Calculated properties

formula & symmetry & case & method & result \\
\hline
Ir3Co2 & Cmmm & - & HSE06 & mean density of states in a window of roughly ±0.2 eV centred on EF 0.544 states/eV per atom; spin polarization ratio near the Fermi energy -5.67 %; maximum atom-resolved spin moment 2.353 Bohr magnetons \\
Zr₄O₂SbS & P6̄m2 & +0.75% shear strain between [0001] and [1-100] & r2SCAN & mean density of states in a window of roughly ±0.2 eV centred on EF 0.487 states/eV per atom; strain energy per atom 0.216 meV/atom; shear stress τ 0.568 GPa \\
ZrTeS₂ & Pm & - & LDA & mean density of states in a window of roughly ±0.2 eV centred on EF 0.098 states/eV per atom \\
V₂MoGe₂ & P4/mbm & +2% biaxial strain in the (110) plane & rVV10 & mean density of states in a window of roughly ±0.2 eV centred on EF 0.933 states/eV per atom \\